Computed values

compound & symmetry & theory & remark & formation energy [eV per atom] \\
\hline
Sc3N2 & P-3m1, trigonal & r2SCAN+SOC & - & -1.8 \\
CuPtW & P4/nmm, tetragonal & PET-OMat-S (machine-learned potential) & - & -0.2 \\
GaPtSc & P-6m2, hexagonal & PET-MAD-S 1.6 (machine-learned potential) & - & -1.1 \\
Sn2Ti2O7 & C2/m, monoclinic & DFT-LDA & doubtful: it includes the strain energy of another functional's geometry & -2.5 \\
CaBa2H6 & Fm-3m, cubic & vdW-DF3-opt2 & - & -0.4 \\
Ga2La2TeSe3 & Pm, monoclinic & hybrid DFT (HSE06) & - & -1.5 \\
Y4Si3Ge5 & C2 & rev-vdW-DF2 & doubtful: it includes the strain energy of another functional's geometry & -0.5 \\
WMoPt2 & P4/mmm & DFT (PBEsol) & - & -0.3 \\
InIr2Hf & I4/mmm, tetragonal & r2SCAN+SOC & - & -0.7 \\
InCuHfSe3 & Cmcm & TM & doubtful: it includes the strain energy of another functional's geometry & -0.8 \\
KRbSe & P4/nmm, tetragonal & DFT (PBEsol) & - & -1.0 \\
ZrTa2Ti3 & P4/mmm & DFT (r2SCAN) & - & 0.1 \\
Sr3CoO6 & C2/m & DFT (PBEsol) & - & -2.0 \\
Ge2STeSe2 & Cm & r2SCAN+rVV10 & - & -0.2 \\
Sr3PCl3 & Pm-3m & PET-OMat-S (machine-learned potential) & - & -2.2 \\
GaAl2Sb3 & Pmn21 & vdW-DF3-opt2 & doubtful: it includes the strain energy of another functional's geometry & -0.2 \\